monoclinic Rb2SnTeSe2 [C2/m] by HSE06+D3 -> magnetic moment 0.00 μB/atom
SmTiO3 [Pnma] by hybrid DFT (HSE06) (remark: 4f moments left out) -> magnetic moment 0.20 μB/atom
tetragonal Ag2InBS4 [I-4] by r²SCAN+rVV10 -> density 4.89 g/cm³, energy above competing phases 13 meV/atom, cohesive energy 3.89 eV/atom
hexagonal Gd6FeSb2 [P-62m] by DFT (r2SCAN) -> volume 28.1 Å³/atom